First-principles data

Fe4SnC2Se (space group P-6m2); SevenNet-0 (machine-learned potential); volume per atom 12 Å3/atom